{"formula": "non-crystalline InGaZnO₄ formed by cooling at 3 kelvin per picosecond", "case": "O atom (bonded to 1 In, 1 Ga and 2 Zn; to 1 In and 3 Zn without the defect; 2.91 Å from the defect) at an O vacancy holding one H (charge -1; as H on metal; the missing O was bonded to 2 In, 1 Ga and 1 Zn; nearest metals In at 1.3 Å, In at 2.1 Å, Ga at 2.3 Å, Zn at 2.7 Å and Ga at 3.4 Å)", "xc": "r²SCAN", "remark": "such values missed their lab check; a learned potential made the glass; metals trap two of the electrons, and in HSE06 such forms are almost never as stable as charge +1", "¹⁷O quadrupole coupling C_Q (eQV_zz/h) [MHz]": 2.50, "electric field gradient asymmetry parameter": 0.77}